formula; space group; system; theory; remark; result
m-HfO2; -; interstitial titanium atom; HSE; "a lower state may be missing; this method missed its lab check on levels"; emission width at 300 K (hole capture at charge +2) 0.63 eV
SiO2 (amorphous, 4.1 surface OH per nm²); -; "C atom (in C3H9HfNO; bonded to 2 H, N and C) of the adsorbed product of the step (O)2Hf(NEtMe)2* + H2O → (O)2Hf(NEtMe)(OH)* + HNEtMe (earlier: Hf(NEtMe)4 binds at O-H and loses NEtMe as HNEtMe, then the grafted group loses NEtMe as HNEtMe to another O-H), adsorption density 0.69 nm⁻²"; PBEsol ΔSCF on r2SCAN+rVV10 geometries; "its lab check passed, but had no case like this; one small patch, and a learned potential made the glass; the surface is metastable, as it has a lower form; the product may have lower forms"; core-level C 1s binding energy (from the vacuum level of the adsorbate-free surface, calibrated to one measured line) 290.88 eV
wurtzite AlN co-doped with 25% Mg and 25% Hf on the cation sublattice, with the dopants restricted to every other basal plane; -; Al24Mg12Hf12N48 cell at its equilibrium lattice parameters; LDA; not checked against measurements; "lattice constant a 3.273 Å; lattice constant c 5.082 Å"
substitutional N on the O site in amorphous In-Zn-O (In:Zn = 2:1); -; -; HSE; "a learned potential made the glass; not checked against measurements, and a related check on crystals missed; the sites that gave a value needn't be typical"; standard deviation over sites of the reaction energy of filling the O vacancy (from ½N2, charge 0 when empty and -1 when filled, Fermi level at the conduction band minimum) 0.60 eV
monoclinic ZrO2; P21/c; interstitial tantalum atom, atoms exchanged with reservoirs of the pure elements; rev-vdW-DF2 with HSE06 band edges; "a lower state may be missing; an unsure finite-size correction; not checked against measurements"; "formation energy with Fermi level in mid gap 1.67 eV; most stable charge with Fermi level in mid gap 4 e"
Mo(110) surface under thermal ALD of Mo with Mo(CH2CHCH2)4, O2 and NH3 supplied in turn; -; doses: 10 Pa for 2 s then 100 Pa for 10 s then 100 Pa for 10 s, with 5 s purges; a mean-field microkinetic model on optB88-vdW//rev-vdW-DF2 (worse than guessing on published processes); "this model missed its lab check; the precursor already loosens a ligand as it lands; the model has no sink for the precursor's carbon, so any that stays limits growth; no sign that the precursor is stable; saturation is unsure, as dense layers rebuild the surface"; highest temperature of the ALD window (scanned from 50 to 400 °C) 400 °C
bare Rh(111); -; reaction CoCp(CO)2 → Co(C5H5)(CO)* + CO* (dissociative adsorption), 0.99 nm² cell; r2SCAN+rVV10; r2SCAN+rVV10's magnetism here may be an artefact; "Bader charge of the reacting Co atom at the transition state 0.63 e; Bader charge of the reacting C atom at the transition state 0.91 e"
N2-adsorbed hydroxylated bixbyite Y2O3 (111) surface, 3.1 bridging OH groups/nm²; -; non-dissociative adsorption, θ = 0.52 nm⁻²; rev-vdW-DF2//r2SCAN+rVV10; not checked against measurements; adsorption energy (negative if bound) -0.22 eV
low-density amorphous InGaZnO4 (5.53 g/cm³); -; "O atom (bonded to 3 In and 1 Zn; 2.91 Å from the defect) at an O vacancy holding two H (charge +2; as one H on metal and a hydroxyl; the missing O was bonded to 2 In and 1 Zn; nearest metals In at 2.1 Å, In at 2.1 Å, Zn at 2.6 Å, Zn at 3.6 Å and Zn at 3.6 Å)"; r²SCAN; "such values missed their lab check; a learned potential made the glass"; "quadrupole coupling C_Q of ¹⁷O -1.53 MHz; field-gradient asymmetry η 0.30"
hydrogenated amorphous silicon-carbon alloy (a-SiC:H) with 42 at.% H (model composition Si40C44H60); -; reaction Si-CH3 + HCl → Si-Cl + CH4 of one molecule with one Si-CH3 bond, at one 1.89 Å bond picked as typical, with the attacked Si bonded to 3 C and 1 Si, and the leaving C to 3 H and 1 Si at angles of 107°, 107° and 119° to the bond; PBE0-D3(BJ) on r2SCAN+rVV10 geometries; "barely checked against measurements; the glass is a bond-switching model; probably about 0.2 eV too low, to judge by coupled cluster on molecules; the highest of 2 saddles"; "transition-state energy (relative to the free gas and the empty glass) 1.45 eV; activation barrier (from the molecule's lowest state beside the bond) 1.98 eV"
Al3V; I4/mmm; interstitial chlorine atom, tetragonal D0_22-ordered, space group I4/mmm (No. 139); RPBE + defect scattering theory; "not checked against measurements; only the initial slope, as a whole at.% may add far less; a host atom left its site as it relaxed"; residual resistivity in the dilute limit (averaged over directions) 175 μΩ cm per at.%
wet-etch reaction in which aqueous HF2⁻ breaks the Si-Si bond of silicon modeled as a Si(SiH3)2(OH)-SiH3 cluster; -; 1 further explicit water, etchant at 1 mol/L, associative path; DLPNO-CCSD(T)/CBS//B3LYP-D4 plus ωB97M-V/SMD solvation; "this method missed its lab check; in ωB97M-V/SMD it lies below a neighboring minimum, so is no barrier from that side; with so few waters the separated reactants lie too high, so the etchant seems too reactive"; Gibbs energy of the third transition state relative to the separated reactants (H transfer, 25 °C) 65.4 kJ/mol
NbSn2; Fddd; r2SCAN-relaxed structure, a < b < c; HSE06 + Boltzmann transport with a constant mean free path; not checked against measurements; "transverse orbital magnetoresistance Δρ/ρ (averaged over three axes, with field times mean free path at 100 T nm) 4.5 %; transverse orbital magnetoresistance Δρ/ρ (averaged over three axes, with field times mean free path at 1000 T nm) 95 %; longitudinal orbital magnetoresistance Δρ/ρ (averaged over three axes, with field times mean free path at 100 T nm) 1.7 %; longitudinal orbital magnetoresistance Δρ/ρ (averaged over three axes, with field times mean free path at 1000 T nm) 25 %"
HfSiO4; I41/amd; B on Si's site; DD-RSH-CAM; -; "distance from the B atom to its nearest neighbour, O (charge 0) 1.44 Å; displacement of the B atom from the lattice site (charge 0) 0.22 Å; distance from the B atom to its nearest neighbour, O (charge -1) 1.49 Å; displacement of the B atom from the lattice site (charge -1) 0.01 Å"
Al(N(CH3)2)(C2H5)2 adsorbed on Al/Sc-terminated Al3Sc(111); -; -; r2SCAN+rVV10//rev-vdW-DF2; the same calculation in rev-vdW-DF2 missed its lab check; "adsorption energy (negative if bound) -1.97 eV; formation energy (against Al(s), CH4(g), NH3(g) and H2(g)) 3.08 eV"
an isolated pair of neutral Ga and Br atoms; -; lowest electronic state found, the interaction energy over the bare nuclei's repulsion; scalar-relativistic r2SCAN; not checked against measurements; "screening function (0.6 Å apart) 0.0374; screening function (0.7 Å apart) 0.0248; screening function (0.8 Å apart) 0.0161; screening function (0.9 Å apart) 0.0108; screening function (1 Å apart) 0.00741; screening function (1.1 Å apart) 0.00518"
first transition state in the aqueous cleavage of the Si-O bond of Si(OH)-O at a corner of the cube Si8O12, whose other corners bear H (a cluster model of SiO2) by HF; -; "3 further explicit waters, etchant at 1 mol/L, associative path; at this point: Si-F forms"; B3LYP-D4/C-PCM; -; "Si-O distance (bond to the leaving group) 1.633 Å; magnitude of the imaginary frequency 122 cm-1; Si-F distance (forming bond) 2.228 Å; angle between the forming bond and the bond to the leaving group 80 degrees"
Y-substituted wurtzite Ga0.75Sc0.25N (8.33% cation-site substitution); -; zero stress, one Ga32Sc12Y4N48 special quasirandom structure (SQS); GGA-PBEsol; not checked against measurements; "static permittivity perpendicular to c (at fixed strain) 11.54; static permittivity along c (at fixed strain) 14.82"
a free-standing (001) film of 6 cation layers cut from polar orthorhombic (Pca21) Hf0.5Zr0.5O2; -; polar axis c, Hf and Zr in alternate planes, with 2 HCl taken up on each face per 26 Å² cell, faces named by its polarization as cut; r2SCAN+rVV10; "not checked against measurements; the film left that phase as it relaxed, and what it became depends on the search; rough, as the bare film leaves this phase"; energy change from the bare film (per HCl taken up, negative if favorable) -1.732 eV
gaseous ZrEtCl; -; name: chloro(ethyl)zirconium; B2GP-PLYP-D3(BJ)//ωB97X-D3(BJ); "the singlet is spin-contaminated, so the true gap may differ much; a ground state's spin is unsure"; electronic energy of the singlet relative to the triplet 0.11 eV
gas-phase dissociative electron attachment e⁻ + IrCp(CO)2 → Ir(CO)2 + Cp⁻; -; -; ωB97M-V//ωB97X-D3(BJ); not checked against measurements; thermochemical threshold energy at 0 K 2.23 eV
the reaction MoO2I2* → MoOI2* + O* on Si-terminated tetragonal MoSi2(112); -; -; r2SCAN+rVV10//rev-vdW-DF2; "the same calculation in rev-vdW-DF2 missed its lab check; the surface itself rearranges"; "activation barrier from the adsorbed reactant 0.34 eV; energy of the transition state relative to the gas-phase reactant -3.44 eV"
gaseous ZrCl2Br2; -; name: dibromodichlorozirconium; ωB97X-D3(BJ); -; "Hirshfeld charge on the Zr atom 0.56 e; Hirshfeld charge on each Cl atom -0.15 e; Hirshfeld charge on each Br atom -0.13 e"
gaseous AlHBr; -; name: bromohydridoaluminium; CCSD(T)//ωB97X-D3(BJ); -; adiabatic ionization energy 7.30 eV
ZrSi2; Cmcm; platinum-on-silicon substitution, Si 4c site with nearest-neighbor Si at 2.39 Å; LAK + defect scattering theory; "not checked against measurements; may not be converged with the cell's size"; residual resistivity in the dilute limit (averaged over directions) 36.9 μΩ cm per at.%
aqueous reaction SiF3-NHSiH3 + NH2O⁻ (Si–N scission, SiN_x cluster model); -; 3 added explicit waters, c(etchant) = 1 mol/L, along the associative path; DLPNO-CCSD(T)/CBS//B3LYP-D4 plus ωB97M-V/SMD solvation; "this method missed its lab check; the change with temperature is unreliable; ωB97M-V's Si-N barriers are far below those from measured etch rates"; log10 of the Eyring rate per bond in s⁻¹ (80 °C, 1 mol/L of etchant) 6.3
bare Ru(0001); -; reaction Hf(NMe2)4 → Hf(NMe2)3* + NMe2* (Hf(NMe2)4 = tetrakis(dimethylamido)hafnium), 1.01 nm² cell, gas at 10 Pa; transition-state theory on rev-vdW-DF2//r2SCAN+rVV10; "this method missed its lab check on sticking probabilities; crowded by its periodic images; with estimated vibrations"; log10 of the rate constant of the reaction from the adsorbed state in s⁻¹ (250 °C) 7.1
an isolated pair of neutral Cu and Ta atoms; -; lowest electronic state found, classical scattering by the repulsive part of the potential, by centre-of-mass energy; scalar-relativistic ωB97M-V; not checked against measurements; "momentum-transfer cross section (at 100 eV) 4.13 Å²; momentum-transfer cross section (at 300 eV) 2.69 Å²; momentum-transfer cross section (at 1000 eV) 1.57 Å²; momentum-transfer cross section (at 3000 eV) 0.888 Å²"
rutile GeO2; -; nitrogen-on-oxygen substitution; DD-RSH-CAM; this method missed its lab check on levels; "zero phonon line (hole capture at charge -1) 3.41 eV; relaxation energy (hole capture at charge -1) 1.26 eV; mean phonon energy (hole capture at charge -1) 71 meV; lower bound on the Huang Rhys factor (hole capture at charge -1) 17.7; classical barrier to nonradiative capture (hole capture at charge -1) 0.91 eV; emission peak if radiative (hole capture at charge -1) 2.14 eV"
(2×1)-reconstructed Si(100) with each dimer atom capped by a single Cl compared with amorphous SiO2 bearing 4.1 OH/nm²; -; initial uptake of Ge2H6 with no inhibitor, 10 Pa precursor partial pressure; transition-state theory on ωB97M-V//r2SCAN+rVV10 (no better than guessing on published processes); "r2SCAN+rVV10 missed its lab check on sticking probabilities; first steps on ideal surfaces, not a film's selectivity; one patch of a glass that a learned potential made; the limits are for a further step that takes 1 s or no time; the slab has a lower form; this approach missed its lab check on selectivity; uptake on Cl-terminated Si may be too low"; "lower limit of log10 of the uptake rate on Cl-terminated Si over that on SiO2 (400 °C) -6.5; lower limit of log10 of the uptake rate on Cl-terminated Si over that on SiO2 (500 °C) -7.3; lower limit of log10 of the uptake rate on Cl-terminated Si over that on SiO2 (600 °C) -8.0; upper limit of log10 of the uptake rate on Cl-terminated Si over that on SiO2 (400 °C) 0.0; upper limit of log10 of the uptake rate on Cl-terminated Si over that on SiO2 (500 °C) 0.0; upper limit of log10 of the uptake rate on Cl-terminated Si over that on SiO2 (600 °C) 0.0"
aniline adsorbed on bare θ-TaN(0001), ending in Ta; -; coverage 1.12 per nm², intact; vdW-DF2; "the same calculation in r2SCAN+rVV10 missed its lab check; the surface is metastable, as it has a lower form"; adsorption energy (negative if bound) -1.89 eV
pseudomorphic Zn on W(110); -; -; r2SCAN+rVV10; -; "lower principal misfit strain (positive if stretched) (against its own hcp (0001)) -0.5 %; higher principal misfit strain (positive if stretched) (against its own hcp (0001)) 21.9 %; biaxial misfit strain (positive if stretched) (against bcc (110) at the same volume per atom) 3.6 %"